Computed values

Calculations on Nb4C3N2 (space group C2/m) with DFT (PBEsol) (remark: doubtful: it includes the strain energy of another functional's geometry) yield a ΔH_mix relative to Nb4N5 (I4/m) and Nb4C5 (I4/m) of 9.097 meV per atom.